At the r²SCAN+rVV10 level, a free-standing Hf0.5Zr0.5O2 slab (parent phase: polar orthorhombic Pca21, orientation: (101), cation layers: 6) (P ∥ c, alternating Hf/Zr planes, unpassivated) (remark: not checked against measurements; includes the effect of the field from its faces' net charge; it may have no barrier to the lower form; only metastable) shows an E_rel with respect to the lowest minimum located for this film of 25 meV per cation.